Calculated properties

When Li4Ba (10-10) (P6_3/mmc) (terminated by 2 Ba, with 4 Li beneath) is calculated with r2SCAN, the surface formation energy is 0.46 J m⁻².
We ran HSE06 on a complex of interstitial nitrogen and a chlorine atom occupying a carbon lattice site in 4H-SiC (remark: Cl_C–N_i(+2) is lower with its parts further apart) and found that its net spin moment at charge +2 is 0 μ_B.
When a silicon atom occupying a gallium lattice site in La3ZnGaSe7 (P6_3) (defect formation energy minimized over growth conditions) is calculated with r2SCAN+rVV10 with HSE06 band edges (remark: further charges may be stable), the defect formation enthalpy with the Fermi energy at midgap is 0.27 eV.
We ran r2SCAN+rVV10 on C26H22Bi2Br6S4 (01-1) (P-1) (H-terminated, with H and Br beneath, from the bulk band edges) and found that its CBM depth below vacuum is 3.08 eV.
When the (102) surface of Zn3MnSe4 (I-42m) (ending in Zn3MnSe4 over Zn3MnSe4) is calculated with r2SCAN, the surface formation energy is 0.44 J m⁻².
When interstitial sulfur in ZnS (P3m1) is calculated with r2SCAN with HSE06 band edges, the ZPL for capture of a valence-band hole (initial charge state -2) is 2.61 eV, the E_rel (h⁺ capture at q = -2) is 0.99 eV, the average vibrational quantum for hole capture by a center of charge -2 is 22 meV, the lower bound on the HR factor for hole capture at charge -2 is 44.7, the classical hole capture barrier (q = -2) is 0.67 eV and the peak emission energy Eem for hole capture at charge -2 (if radiative) is 1.62 eV.
When a chlorine atom occupying an oxygen lattice site in epsilon-Bi2O3 (Wyckoff 8e, x = 0.13, y = 0.06, z = 0.83) is calculated with r2SCAN with HSE06 band edges, the ZPL for capture of a valence-band hole (initial charge state 0) is 2.45 eV, the E_rel (h⁺ capture at q = 0) is 0.79 eV, the average vibrational quantum for hole capture by a center of charge 0 is 39 meV, the lower bound on the HR factor for hole capture at charge 0 is 20.5, the classical hole capture barrier (q = 0) is 0.87 eV and the peak emission energy Eem for hole capture at charge 0 (if radiative) is 1.66 eV.
We ran r2SCAN+rVV10 with HSE06 band edges on a sulfur vacancy in alpha-GeS (remark: further charges may be stable) and found that its free-to-bound emission linewidth at 300 K (hole capture in charge state -1) is 0.37 eV.
We ran r2SCAN+rVV10 on a neutral molybdenum vacancy in Y2MoTe3O12 (Pnma) (under molybdenum-rich conditions) and found that its formation energy without structural relaxation is 17.44 eV and its total magnetic moment change ΔM is 2 μ_B.
We ran r2SCAN on a complex of a tellurium vacancy and a chlorine atom occupying a tellurium lattice site in ZnTe and found that its metastable (+3/+2) defect level above the top of the valence band is 0.73 eV.
When interstitial argon diffusion in rhombohedral YOF (neutral charge state) is calculated with HSE06, the migration barrier in the (0 0 1) plane is 0.84 eV.
When the (001) surface of YPtZn (Pnma) (ending in Zn over Pt) is calculated with r2SCAN, the tensile surface stress τ averaged over in-plane directions is 0.6 N/m.
We ran r2SCAN+rVV10 on CaBiS2F (112) (P4/nmm) (terminated by S (out of CaS), with Bi, half a plane of F, S, Ca (out of CaS) and CaS beneath) and found that its Δz of surface S (positive away from the slab center) is -0.11 Å.
We ran r2SCAN on the (110) surface of SbO(PO4) (C2/c) (O-terminated, with P beneath) and found that its surface formation energy is 1.02 J m⁻².
We ran r2SCAN+rVV10 on Y3C (Immm) and found that its monolayer thickness between outermost atomic centers is 3.31 Å, its basal spacing of the crystal is 5.66 Å and its closest atomic contact between neighboring layers is 3.86 Å.
When a dilute Ni solute in SrRuO3 (I4/mcm) is calculated with r2SCAN (remark: it replaces Ru; with a chemical potential of -1.12 eV for the replaced atom), the enthalpy of dissolution of the solute from its elemental form is -1.73 eV.